RPBE run on beta-K3AlF6 (space group I4/m) finished: volume per atom = 17.4 Å³/atom
BLYP run on Au2Ti (space group I4/mmm, no. 139) finished: cell parameter a = 3.539 Å, unit-cell parameter c = 8.745 Å; vs measured: a = 3.419, c = 8.514 Å (C11b)